Computed values

Crystal; Space group; Theory; Magnetic moment [μB per atom]
cubic Ca2MgOsO6; Fm-3m; DFT-PBEsol; 0.14